compound  space group  system  method  result  lab value
monoclinic C28H14O6  No. 14  at 2 GPa  HSE06+D3(BJ)  effective mass of electrons 1.96 m₀  -
1T-PdSe2  P-3m1  -  optPBE-vdW  heat of formation -0.3 eV per atom  -
hexagonal KGeP  No. 186  -  DFT-r2SCAN  effective mass of electrons 0.31 m₀  -
rhombohedral boron nitride  -  +4.5% shear strain between [1-100] and [11-20]  HSE06+BSE  lowest direct exciton binding energy 0.857 eV; E_opt (first bright exciton) 5.150 eV; refractive index at 589 nm including excitonic effects 2.203  unstrained BN (hBN, P63/mmc): exciton binding energy = 149 meV (single crystal, optical absorption and cathodoluminescence); unstrained BN (phase not stated): refractive index = 2.117 (at 589 nm, 4-coordinate polymorph)
cubic TiAg  No. 227  -  rev-vdW-DF2  net spin moment 0.6 μB/atom  -
orthorhombic W2VSnS8  No. 44  -2.25% biaxial strain in the (010) plane  rVV10  net spin moment 0.1 μB/atom  -
tetragonal C4H12I2CuN20  No. 104  -  r²SCAN+D3(BJ)  D_calc 2.300 g/cm3; mean nearest-neighbour distance 1.246 Å; lattice parameter a 9.680 Å; c-axis length 10.13 Å; mean radius of the first coordination shell around the iodine site 2.809 Å  -
trigonal ZrSe2O6  No. 164  -3% biaxial strain in the (0001) plane  r²SCAN+D3(BJ)  lattice strain perpendicular to the (0001) planes 4.855 %  -